1. wurtzite Al$_{0.67}$Sc$_{0.33}$N(0001) film sandwiched between two Mo(110) electrodes under short-circuit boundary conditions, 8 cation planes thick, ordered alloy with zigzag chains of the rarer cation, bcc Mo strained to fit the film, abrupt single-domain model, with 1/3 N removed and 1/3 O added for each outermost cation at its top interface, polarized toward the top interface: LDA on r2SCAN+rVV10 geometries (remark: not checked against measurements; includes any change in the interface's reconstruction) energy change from the stoichiometric interface, relative to N$_2$ and O$_2$ at 0 K, uncorrected -3.03 eV per N replaced